Calculated properties

Crystal	Space group	Method	Result
ScZrV$_2$O$_6$	No. 146	r²SCAN	mass per unit volume 4.90 g/cm³; ΔE vs. competing phases 59 meV atom⁻¹; cohesive energy of the solid 6.76 eV/atom
InSb$_2$SeS$_3$Cl	No. 10	r²SCAN+rVV10	mass per unit volume 5.06 g/cm³; cohesive energy of the solid 3.25 eV/atom
Ti$_2$Ta$_2$Ga$_5$Sb$_3$	No. 3	r²SCAN+rVV10	mass per unit volume 9.18 g/cm³; ΔE vs. competing phases 128 meV atom⁻¹; cohesive energy of the solid 4.41 eV/atom; total DOS at the Fermi energy 0.29 per eV per atom
Mg$_2$BeN$_2$	No. 139	r²SCAN	mass per unit volume 2.02 g/cm³; ΔE vs. competing phases 101 meV atom⁻¹; cohesive energy of the solid 4.33 eV/atom